Calculated properties

pristine rutile TiO2(110), surface Ti atom (bonded to 5 O, and to C of the adsorbate; 0.9 Å below the adsorbate-free surface's top heavy atom) beside the adsorbed product of the step InMe3 → InMe2* + Me*, coverage 0.87 per nm² by PBEsol ΔSCF on r2SCAN+rVV10 geometries (remark: its lab check passed, but had no case like this; the product may have lower forms; less sure, as electrons probably drifted into a level that the hole pulls down; less sure for a transition metal in a compound) => ΔEB(Ti 2p3/2) relative to the substrate line -0.26 eV
TiN(111) with a complete NH monolayer at the would-be N positions, Ti atom (in C9H21O3Ti; bonded to 3 O, and to N of the surface) of the adsorbed product of the step N-H* + Ti(OiPr)4 → N-Ti(OiPr)3* + iPrOH, coverage 1.08 per nm² by RPBE ΔSCF on r2SCAN+rVV10 geometries (remark: its lab check passed, but had no case like this; an idealized termination; the product may have lower forms; less sure for a transition metal in a compound) => ΔEB(Ti 2p3/2) relative to the substrate line 1.23 eV